the elementary step SiH4* → SiH3* + H* on O-covered Ru(0001) with 7.9 preadsorbed O atoms per nm² (supercell area of 1.02 nm²) was studied in r2SCAN+rVV10//rev-vdW-DF2 (remark: the same calculation in rev-vdW-DF2 missed its lab check on clean surfaces' barriers; it may split as it lands; the top lies below the separated reactants or products), where its forward barrier E_a,fwd, referenced to the adsorbed reactant equals 0.02 eV. Within harmonic transition-state theory on RPBE//rev-vdW-DF2, the ligand detachment step on Al3Ta(110) with Al termination (Ta(CH3CH(CH2)CH3)F4* → TaF4* + CH3CH(CH2)CH3*) (remark: the barrier may be too low, as DFT didn't follow the whole path) is found to have a 200 °C forward rate constant, log10(k/s⁻¹) of 8.2, a 300 °C forward rate constant, log10(k/s⁻¹) of 9.0, a 400 °C forward rate constant, log10(k/s⁻¹) of 9.6 and a log10 of the reverse reaction rate per site in s⁻¹ at unit coverages and 300 °C of 4.2. Within harmonic transition-state theory on RPBE//rev-vdW-DF2, the Langmuir–Hinshelwood step cyclo[C(CH2CH2)CHCHCHCH](a) + O(a) → cyclo[C(CHCH2)CHCHCHCH](a) + OH(a) over Mo(110) is found to have a log10 of the forward rate constant in site⁻¹ s⁻¹ at 200 °C and unit coverages of 1.5, a log10 of the forward rate constant in site⁻¹ s⁻¹ at 300 °C and unit coverages of 3.6, a log10 of the forward rate constant in site⁻¹ s⁻¹ at 400 °C and unit coverages of 5.1 and a log10 of the reverse reaction rate per site in s⁻¹ at unit coverages and 300 °C of 6.0. Within r2SCAN+rVV10, TiCl4 adsorbed at the bare (-111) face of monoclinic ZrO2 (molecular adsorption, coverage 0.75 nm⁻²) is found to have a total Bader charge summed over the adsorbate atoms, net of nuclear charge of -0.32 e and an adsorption-induced vacuum level shift of 0.50 eV. An ordered monolayer of the thiol C6H6S (R-SH → RS* + H*, R = phenyl, H* on a surface anion) on bare monoclinic HfO2(001) (3.79 molecules per nm², 2 per cell) was studied in optB88-vdW on rev-vdW-DF2 geometries (remark: not checked against measurements), where its monolayer formation energy per molecule from the uncoated substrate and the vapor (negative values favorable) equals -1.81 eV. The Ti_Ga defect in wurtzite gallium mononitride (P63mc) was studied in HSE06 (remark: less sure for a partly filled d or f shell; the host's gap may be too narrow; this method missed its lab check), where its transition level ε(0/+) measured from the VBM equals 2.99 eV and its transition level ε(0/+) measured down from the CBM equals 0.22 eV. Within harmonic transition-state theory on optB88-vdW//rev-vdW-DF2, the loss of one Cl atom from adsorbed Al(CH3)2ClF to the Al/Ir-terminated IrAl(110) surface, leaving Al(CH3)2F* and Cl* (remark: the same calculation in rev-vdW-DF2 missed its lab check on barriers; only an estimate, as no saddle converged) is found to have a 200 °C forward rate constant, log10(k/s⁻¹) of 7.1, a 300 °C forward rate constant, log10(k/s⁻¹) of 8.1, a 400 °C forward rate constant, log10(k/s⁻¹) of 8.8 and a log10 of the reverse reaction rate per site in s⁻¹ at unit coverages and 300 °C of 3.4. The initial uptake of trichloro(cyclopentadienyl)hafnium with no inhibitor on amorphous MoO3 with 4.1 OH per nm² (a model of molybdenum's native oxide) versus amorphous SiO2 with 4.1 OH per nm² (precursor at 10 Pa) was studied in transition-state theory on HSE06-D3(BJ)//r2SCAN+rVV10 (no better than guessing on published processes) (remark: r2SCAN+rVV10 missed its lab check on sticking probabilities; first steps on ideal surfaces, not a film's selectivity; one patch of a glass that a learned potential made; the limits are for a further step that takes 1 s or no time; the slab has a lower form; this approach missed its lab check on selectivity; uptake on SiO2 may be too low), where its lower bound of log10 of the oxidized-Mo-to-SiO2 uptake-rate ratio at 150 °C equals -3.2, its lower bound of log10 of the oxidized-Mo-to-SiO2 uptake-rate ratio at 250 °C equals -2.1, its lower bound of log10 of the oxidized-Mo-to-SiO2 uptake-rate ratio at 350 °C equals -1.3, its upper limit of log10 of the uptake rate on oxidised Mo over that on SiO2 at 150 °C equals 0.3, its upper limit of log10 of the uptake rate on oxidised Mo over that on SiO2 at 250 °C equals 0.8 and its upper limit of log10 of the uptake rate on oxidised Mo over that on SiO2 at 350 °C equals 0.9. Within r2SCAN-D4//ωB97X-D3(BJ), the gas-phase dissociation CoCp(OH2) → Co(OH2) + Cp (remark: not checked against measurements) is found to have a bond dissociation energy at 0 K of 3.32 eV. Within B3LYP-D4/C-PCM with no outer waters, aqueous [Zn(C2H2O2S)(H2O)4] (octahedral, singlet, ligand bound by 1 carboxyl O and 1 thiol S; ligand, in any protonation state: thioglycolate) is found to have a Zn–O(carboxyl) bond length of 2.083 angstrom, a bond length from Zn to the ligand's thiol S of 2.333 Å, a shortest Zn–O(aqua) bond length of 2.179 angstrom and a longest Zn–water bond distance of 2.254 angstrom. Within rev-vdW-DF2//r2SCAN+rVV10, the etch step (*Si)2(*SiF)SiF + MeOH(g) → (*Si)2(*SiF)Si(OCH3) + HF(g) (MeOH replacing F) on Si(100)(2×1) with two F atoms per dimer (one on each Si) (cell area 1.18 nm²) (remark: r2SCAN+rVV10 missed its lab check on barriers) is found to have an activation energy E_a with respect to the adsorbed reactant state of 0.71 eV, a barrier height relative to the separated reactants of 0.20 eV, an E_a,rev (from adsorbed products) of 0.64 eV and a maximum energy increase from any state to any later state along the reaction path, counting desorption of 0.71 eV. Within DD-RSH-CAM, the Cd_Si defect in GeSi3 (P-4m2) (ordered alloy, Wyckoff 2g, site coordination 2 Si + 2 Ge, d_avg = 2.38 Å) (remark: a further charge may be stable; this method missed its lab check) is found to have a maximum stable charge state of 0.00 e. Within transition-state theory on optB88-vdW//r2SCAN+rVV10, the reaction [CHO2]* + Ru(EtCp)2 → EtCp* + [CHO2]Ru(EtCp) (Ru(EtCp)2 = bis(ethylcyclopentadienyl)ruthenium) at a full inhibitor layer of HCOOH (bound by HCOOH + NH2* → CHO2* + NH3; 4.3 per nm²), less one molecule per cell, on a-Si3N4 slab terminated by NH2 (4.3 nm⁻²) and NH (4.3 nm⁻²) (surface cell area 1.16 nm², p = 10 Pa) (remark: not checked against measurements; a higher saddle may lie on the way; crowded by its periodic images; from a constrained structure, not a true saddle; its edge-sharing tetrahedra may be unusually reactive; one patch of a glass that a learned potential made; the slab has a lower form; with estimated vibrations) is found to have a common logarithm of the net per-site reaction rate in s⁻¹ at 150 °C, competition from other reactions ignored of -36.1, a common logarithm of the net per-site reaction rate in s⁻¹ at 250 °C, competition from other reactions ignored of -29.3 and a common logarithm of the net per-site reaction rate in s⁻¹ at 350 °C, competition from other reactions ignored of -24.8. The Li_In defect in zinc-blende indium monophosphide (-2 charge state, 1 × 10²⁰ defects per cm³, excluding phonon scattering by free carriers) was studied in HSE06 (partly with r2SCAN force constants) + T-matrix and Boltzmann transport (remark: the same calculation in r2SCAN missed its lab check on dopants that give free carriers; the defect's scattering is probably a little low; the change in the bonds probably reaches beyond the atoms calculated), where its lattice thermal conductivity suppression (1 − κ_L/κ_L,0) at 300 K equals 65 % and its thermal resistivity increment ΔW (300 K) equals 26 m K/kW. Within r2SCAN+rVV10, Mg_2/Gr (most stable of the structures adsorbed flat) is found to have a shortest Mg-Mg internuclear distance in the cluster of 2.98 angstrom, a closest contact with a surface C atom of 2.71 angstrom, a sum of the Hirshfeld spin moments of the cluster atoms of 0.8 μB and a binding energy of the cluster to the surface, relative to the free cluster in the same frozen geometry (positive if bound) of 0.36 eV. The reaction O-H* + Hf(NMe2)4 → O-Hf(NMe2)3* + HNMe2 (Hf(NMe2)4 = tetrakis(dimethylamido)hafnium) at a full inhibitor layer of acetic acid (bound by AcOH + OH* → C2H3O2* + H2O; 5.4 per nm²), less one molecule per cell, on amorphous Al2O3 with 7.2 OH per 100 Å² of surface (surface cell area 1.11 nm², p = 10 Pa) was studied in transition-state theory on optB88-vdW//r2SCAN+rVV10 (remark: not checked against measurements; from a constrained structure, not a true saddle; one patch of a glass that a learned potential made; the reference layer relaxed to a lower form; the slab has a lower form; with estimated vibrations), where its log10(k/s⁻¹) from the adsorbed state at 250 °C equals -8.5.